DFT results

According to r²SCAN molecular dynamics, the recoil ejection of H from the surface of (110)-oriented Si slab with one Si-H bond per top atom, to which 4.8 HCl per nm² is then added (single trajectory, H bonded to 1 surface Si atom and 0.81 Å lower than the highest atom, given 4.299 eV of kinetic energy along the outward normal, 1.25 nm² supercell, T = 0 K) has a H restoring force (t = 1.92 fs) of 2.13 eV/Å, a H restoring force (t = 4.11 fs) of 2.95 eV/Å, a H restoring force (t = 6.99 fs) of 1.84 eV/Å, a H restoring force (t = 11.06 fs) of 0.72 eV/Å, a H restoring force (t = 18.39 fs) of 0.15 eV/Å and a H restoring force (t = 25.87 fs) of 0.04 eV/Å.